DFT results

PBEsol predicts that LaBiGeN₂O₂ (space group P3m1) has a computed direct gap E_g,dir of 1.816 eV. LDA predicts that PbS (space group Cmcm) (4 GPa) has a computed direct gap E_g,dir of 0.825 eV. In the lab, PbS (rocksalt, Fm-3m) at ambient pressure shows a smallest direct gap of 0.41 eV (300 K, direct).